1. solid Fe(C6H12NS2)3 (C6H12NS2 has SMILES CCN(C(=S)[S-])C(C)C), molecular crystal, space group P21/c, 4 formula units per primitive cell: rev-vdW-DF2 mean Fe-S bond length 2.293 Å, shortest intermolecular sulfur–hydrogen contact distance 2.62 Å, shortest intermolecular sulfur–carbon contact distance 3.37 Å, closest approach of hydrogen atoms in different molecules 2.17 Å